W(110), with half a layer of O in threefold hollows (2×1), reaction [C6H5N]H* + Ru(EtCp)2 → [C6H5N]Ru(EtCp)* + EtCpH (Ru(EtCp)2 = bis(ethylcyclopentadienyl)ruthenium) at a full inhibitor layer of aniline (bound by aniline → C6H6N* + ½ H2; 3.5 per nm²), 1.70 nm² cell, gas at 10 Pa
functional: transition-state theory on optB88-vdW//r2SCAN+rVV10
remark: not checked against measurements; from a constrained structure, not a true saddle; the final products' energy is unknown; with estimated vibrations
log10 of the net rate per site in s⁻¹, ignoring competing reactions (150 °C): -58.0
log10 of the net rate per site in s⁻¹, ignoring competing reactions (250 °C): -47.1
log10 of the net rate per site in s⁻¹, ignoring competing reactions (350 °C): -39.7

bare TiN(100), reaction Mo(CO)6 → Mo(CO)5* + CO* at a full inhibitor layer of trimethoxy(phenyl)silane (bound by SiPh(OMe)3 → SiC8H11O2* + CH3O*; 1.1 per nm²), 1.78 nm² cell, gas at 10 Pa
functional: transition-state theory on r2SCAN+rVV10
remark: not checked against measurements; from a constrained structure, not a true saddle; the product can fall back, so it assumes a further step that takes 1 s; with estimated vibrations
log10 of the net rate per site in s⁻¹, ignoring competing reactions (250 °C): 3.7
log10 of the net rate per site in s⁻¹, ignoring competing reactions (350 °C): 0.8

amorphous HfO<sub>2</sub> surface with an OH density of 6.7 nm⁻², reaction MoCp2H2 → MoH(C5H5)2* + H* (MoCp2H2 = bis(cyclopentadienyl)dihydridomolybdenum), A = 1.19 nm², P = 10 Pa
functional: transition-state theory on HSE06-D3(BJ)//r2SCAN+rVV10
remark: r2SCAN+rVV10 missed its lab check on sticking probabilities; from a constrained structure, not a true saddle; one patch of a glass that a learned potential made; the product can fall back, so it assumes a further step that takes 1 s; with estimated vibrations
log10 of the net rate per site in s⁻¹, ignoring competing reactions (150 °C): -20.6
log10 of the net rate per site in s⁻¹, ignoring competing reactions (250 °C): -16.8
log10 of the net rate per site in s⁻¹, ignoring competing reactions (350 °C): -15.4
log10 of the net rate per site in s⁻¹, ignoring competing reactions (450 °C): -15.2

amorphous SiO<sub>2</sub> surface with an OH density of 4.1 nm⁻², reaction [C8H18O3P]* + Mo(CO)6 → [C8H18O3P]Mo(CO)5* + CO at a full inhibitor layer of octylphosphonic acid (bound by OctPO3H2 + OH* → PC8H18O3* + H2O; 4.1 per nm²), less one molecule per cell,, A = 1.45 nm², P = 10 Pa
functional: transition-state theory on rev-vdW-DF2//r2SCAN+rVV10
remark: not checked against measurements; an unconfirmed saddle; one patch of a glass that a learned potential made; the reference layer relaxed to a lower form; the separated products may be too high; the slab has a lower form; with estimated vibrations
log10 of the net rate per site in s⁻¹, ignoring competing reactions (150 °C): -20.2
log10 of the net rate per site in s⁻¹, ignoring competing reactions (250 °C): -16.4
log10 of the net rate per site in s⁻¹, ignoring competing reactions (350 °C): -13.8

pristine Cu(111), reaction Ru(tmm)(CO)3 → Ru(tmm)(CO)2* + CO* (Ru(tmm)(CO)3 = tricarbonyl(trimethylenemethane)ruthenium) at a full inhibitor layer of pivalic acid (bound by tBuCOOH → C5H9O2* + ½ H2; 3.4 per nm²), A = 1.48 nm², P = 10 Pa
functional: transition-state theory on optB88-vdW//r2SCAN+rVV10
remark: not checked against measurements; an unconfirmed saddle; the inhibitors move aside, over an unknown barrier; the product can fall back, so it assumes a further step that takes 1 s; with estimated vibrations
log10 of the net rate per site in s⁻¹, ignoring competing reactions (150 °C): -28.6

pristine Ru(0001), reaction C6H9* + H2 → BuCCH + H* at a full inhibitor layer of 1-hexyne (bound by BuCCH → C6H9* + ½ H2; 6.3 per nm²), A = 1.57 nm², P = 10 Pa
functional: transition-state theory on rev-vdW-DF2//r2SCAN+rVV10
remark: r2SCAN+rVV10 missed its lab check on layers' densities and losses; a higher saddle may lie on the way; a lower path may exist; the loss may only thin the layer
log10 of the net rate per site in s⁻¹, ignoring competing reactions (150 °C): -13.2
log10 of the net rate per site in s⁻¹, ignoring competing reactions (250 °C): -10.1
log10 of the net rate per site in s⁻¹, ignoring competing reactions (350 °C): -8.0
log10 of the net rate per site in s⁻¹, ignoring competing reactions (450 °C): -6.4

Mo(110), with half a layer of O in threefold hollows (2×1), reaction MoO2Cl2 → MoO2Cl* + Cl* at a full inhibitor layer of aniline (bound by aniline → C6H6N* + ½ H2; 3.9 per nm²), less one molecule per cell,, 1.82 nm² cell, gas at 10 Pa
functional: transition-state theory on optB88-vdW//r2SCAN+rVV10
remark: not checked against measurements; a higher saddle may lie on the way; the inhibitors move aside, over an unknown barrier; the product can fall back, so it assumes a further step that takes 1 s; with estimated vibrations
log10 of the net rate per site in s⁻¹, ignoring competing reactions (250 °C): -7.4
log10 of the net rate per site in s⁻¹, ignoring competing reactions (400 °C): -6.5
log10 of the net rate per site in s⁻¹, ignoring competing reactions (550 °C): -7.9

amorphous Al<sub>2</sub>O<sub>3</sub> surface with an OH density of 7.2 nm⁻², reaction O-[C3H9Si]* + MoO2(acac)2 → O-MoO(acac)2(O[C3H9Si])* (MoO2(acac)2 = bis(acetylacetonato)dioxomolybdenum) at a full inhibitor layer of (dimethylamino)trimethylsilane (bound by SiMe3(NMe2) + H* → SiC3H9* + C2H7N; 2.7 per nm²), A = 1.11 nm², P = 10 Pa
functional: transition-state theory on ωB97M-V//r2SCAN+rVV10
remark: not checked against measurements; one patch of a glass that a learned potential made; the product can fall back, so it assumes a further step that takes 1 s; the slab has a lower form; with estimated vibrations
log10 of the net rate per site in s⁻¹, ignoring competing reactions (150 °C): -20.1
log10 of the net rate per site in s⁻¹, ignoring competing reactions (250 °C): -19.6
log10 of the net rate per site in s⁻¹, ignoring competing reactions (350 °C): -19.3

disordered RuO<sub>2</sub> on Ru(0001) with an OH density of 3.8 nm⁻² (ruthenium native-oxide model), reaction [C6H6N]* + MoCl5 → Cl* + [C6H6N]MoCl4 at a full inhibitor layer of aniline (bound by aniline + OH* → C6H6N* + H2O; 3.8 per nm²), A = 1.57 nm², P = 10 Pa
functional: transition-state theory on r2SCAN+rVV10
remark: not checked against measurements; a structure isn't fully relaxed; from a constrained structure, not a true saddle; its electronic state is in doubt; one patch of a glass that a learned potential made; the adsorbed precursor is ionized, so this holds only at about one per cell; with estimated vibrations
log10 of the net rate per site in s⁻¹, ignoring competing reactions (250 °C): -2.8
log10 of the net rate per site in s⁻¹, ignoring competing reactions (400 °C): -2.7
log10 of the net rate per site in s⁻¹, ignoring competing reactions (550 °C): -2.5